First-principles data

When NbTiB₂ (space group Amm2, No. 38) is calculated with r2SCAN, the bulk modulus is 244 GPa.